DFT results

VRuRhZn (#216) by DFT (PBEsol) → elastic constant C44 111.2 GPa, ν (Hill average) 0.322, vL (polycrystal) 6.126 km s⁻¹, polycrystalline shear wave velocity 3.142 km s⁻¹, Debye temperature (elastic) 444.9 K
LaAuPb (#186) by PET-OMAD-S (machine-learned potential) → elastic constant C44 37.88 GPa, ν (Hill average) 0.317, vL (polycrystal) 2.899 km s⁻¹, polycrystalline shear wave velocity 1.501 km s⁻¹, Debye temperature (elastic) 168.0 K
ScHf2Rh3 (P4/mmm) by PET-OMAD-S (machine-learned potential) (remark: doubtful: it relaxed to a cell whose proportions differ from the given one's by over 8%) → elastic constant C44 58.46 GPa, ν (Hill average) 0.414
LaPdPb2Si (#107) by PET-MAD-S 1.6 (machine-learned potential) → elastic constant C44 17.24 GPa, ν (Hill average) 0.398, vL (polycrystal) 3.232 km s⁻¹, polycrystalline shear wave velocity 1.331 km s⁻¹, Debye temperature (elastic) 154.2 K
SbInS3 (R3c) by vdW-DF → elastic constant C44 3.62 GPa
YAlP2 (#156) by DFT (PBEsol) → elastic constant C44 -3.88 GPa
RhGa2 (#140) by DFT (PBEsol) → elastic constant C44 61.11 GPa, ν (Hill average) 0.337
BeCd2ZnS4 (R3m) by PET-OMAD-S (machine-learned potential) → elastic constant C44 21.02 GPa, ν (Hill average) 0.341, vL (polycrystal) 4.810 km s⁻¹, polycrystalline shear wave velocity 2.364 km s⁻¹, Debye temperature (elastic) 288.5 K
TiIrCoGe (#119) by SG4 → elastic constant C44 77.61 GPa, ν (Hill average) 0.354
Ni3Pb (#194) by EAM (force field) (remark: doubtful: it relaxed to a cell whose proportions differ from the given one's by over 8%) → elastic constant C44 37.21 GPa, ν (Hill average) 0.430, vL (polycrystal) 3.433 km s⁻¹, polycrystalline shear wave velocity 1.204 km s⁻¹, Debye temperature (elastic) 159.9 K
ordered Cd0.75Zn0.25S0.5Te0.5 (#160) by DFT (PBEsol) → elastic constant C44 14.18 GPa, ν (Hill average) 0.349, vL (polycrystal) 3.712 km s⁻¹, polycrystalline shear wave velocity 1.787 km s⁻¹, Debye temperature (elastic) 197.8 K
ordered In0.8Ga0.2As0.8Sb0.2 (#119) by PET-OMAD-S (machine-learned potential) → elastic constant C44 31.83 GPa, ν (Hill average) 0.301, Vickers hardness (empirical model) 3.629 GPa, vL (polycrystal) 3.887 km s⁻¹, polycrystalline shear wave velocity 2.076 km s⁻¹, Debye temperature (elastic) 226.5 K